With r²SCAN, we obtain for tetragonal SmScSi in I4/mmm a mean Bader effective charge Q_B of Sm of 1.30 e and a mean Bader effective charge Q_B of Si of -2.29 e.

Calculations on monoclinic Pd5Te8Se2 in Cm with r2SCAN+rVV10 yield a mean Bader effective charge Q_B of Pd of -0.09 e, a mean Bader effective charge Q_B of Te of 0.13 e and a mean Bader effective charge Q_B of Se of -0.31 e.

Calculations on monoclinic AgGa3Sn in P21/m with r²SCAN yield a mean Bader effective charge Q_B of Ag of -0.30 e, a mean Bader effective charge Q_B of Ga of 0.05 e and a mean Bader effective charge Q_B of Sn of 0.16 e.

Calculations on YAgSe2 in Cm with r²SCAN yield a mean Bader effective charge Q_B of Ag of 0.35 e, a mean Bader effective charge Q_B of Y of 1.98 e and a mean Bader effective charge Q_B of Se of -1.16 e.